Calculations on In_Ga (site 3 of 3) in La2IrPt3Ga4 in C222 (sublattice concentration 1/12) with r2SCAN meta-GGA yield a length of lattice vector a of 6.107 Å, a unit-cell parameter b of 6.110 Å, a length of lattice vector c of 10.48 Å, a mean distance between the dopant and its 5 nearest neighbours of 2.663 Å and a per-atom volume change ΔV/V0 of 1.517 %.

With r2SCAN meta-GGA, we obtain for CdSiN2 in Pna21 a length of lattice vector a of 5.379 Å, a unit-cell parameter b of 6.715 Å and a length of lattice vector c of 5.250 Å.

Calculations on Ge6SiC in Cm with r2SCAN meta-GGA yield a length of lattice vector a of 12.58 Å, a unit-cell parameter b of 3.763 Å, a length of lattice vector c of 6.602 Å, a crystal density of 5.136 g/cm³, a mean nearest-neighbour (NN) spacing of 2.221 Å and a conventional unit cell angle β of 100.1 deg.

Calculations on W substituting for V in Ca3V2O8 in C2/m (1 in 8) with r2SCAN meta-GGA yield a length of lattice vector a of 10.04 Å, a unit-cell parameter b of 5.519 Å, a length of lattice vector c of 6.794 Å, a mean distance between the dopant and its 4 nearest neighbours of 1.776 Å and a per-atom volume change ΔV/V0 of 2.026 %.

With r2SCAN meta-GGA, we obtain for La substituting for Ba (site 1 of 2) in 6H-BaRuO3 in P63/mmc (1 in 6) a length of lattice vector a of 5.699 Å, a length of lattice vector c of 13.93 Å, a mean distance between the dopant and its 12 nearest neighbours of 2.797 Å and a per-atom volume change ΔV/V0 of -0.926 %.

Calculations on Co substituting for Si in Si in Ia-3 (1 in 64) with r2SCAN meta-GGA yield a length of lattice vector a of 6.620 Å, a mean distance between the dopant and its 4 nearest neighbours of 2.248 Å and a per-atom volume change ΔV/V0 of -1.213 %.

Calculations on Si_Al (next to 8 Al and 4 Mo) in TaTiMo2Al12 in Fmmm (sublattice concentration 1/24) with r2SCAN meta-GGA yield a length of lattice vector a of 7.611 Å, a unit-cell parameter b of 7.591 Å, a length of lattice vector c of 16.79 Å, a mean distance between the dopant and its 12 nearest neighbours of 2.731 Å and a per-atom volume change ΔV/V0 of -0.165 %.

Calculations on magnesium hafnate in R-3 with HSE06 hybrid DFT yield a length of lattice vector a of 5.308 Å, a length of lattice vector c of 14.12 Å, a crystal density of 7.251 g/cm³, a mean nearest-neighbour (NN) spacing of 2.036 Å and a minimum distance between any two atoms of 2.023 Å.

Calculations on Cu_Pt in Sc4PtAu2Zn in R-3m (sublattice concentration 1/4) with r2SCAN meta-GGA yield a length of lattice vector a of 4.729 Å, a length of lattice vector c of 23.21 Å, a mean distance between the dopant and its 8 nearest neighbours of 2.872 Å and a per-atom volume change ΔV/V0 of -0.276 %.

With r2SCAN+rVV10, we obtain for TaWMo2S8 in Pm a length of lattice vector a of 5.576 Å, a unit-cell parameter b of 3.221 Å and a length of lattice vector c of 12.34 Å.

With r2SCAN meta-GGA, we obtain for Mo_V in VRuRhZn in F-43m (sublattice concentration 1/8) a length of lattice vector a of 5.977 Å, a mean distance between the dopant and its 8 nearest neighbours of 2.609 Å and a per-atom volume change ΔV/V0 of 0.804 %.

With r2SCAN meta-GGA, we obtain for Sn_Sc in KScTi2O6 in C2/c (sublattice concentration 1/4) a length of lattice vector a of 9.251 Å, a unit-cell parameter b of 11.54 Å, a length of lattice vector c of 6.432 Å, a mean distance between the dopant and its 4 nearest neighbours of 2.072 Å and a per-atom volume change ΔV/V0 of -0.294 %.